According to r²SCAN+rVV10, the reaction Y-O + HF → Y-F + H-O of one molecule with one Y-O bond in amorphous Y₂O₃ network (at one 2.18 Å bond picked for a low product, with the attacked Y bonded to 6 O, and the leaving O to 3 Y at angles of 98° and 110° to the bond, before the molecule comes) (remark: a learned potential made the glass) has a net Bader charge of the yttrium atom under attack of 2.16 e and an atoms-in-molecules (AIM) net charge of the leaving oxygen of -1.43 e. According to r²SCAN+rVV10, the reaction Y-O + H2O → Y-OH + H-O of one molecule with one Y-O bond in amorphous Y₂Si₂O₇ network (at one 2.26 Å bond picked for a low product, with the attacked Y bonded to 8 O, and the leaving O to 1 Si and 2 Y at angles of 98° and 141° to the bond, in the product) (remark: a learned potential made the glass; other bonds change too; the attacked bond doesn't fully break) has a net Bader charge of the yttrium atom under attack of 2.32 e, an atoms-in-molecules (AIM) net charge of the leaving oxygen of -1.51 e, a net atomic charge of the molecule's O from Bader analysis of -1.37 e and an AIM charge on the hydrogen atom being transferred of 0.68 e.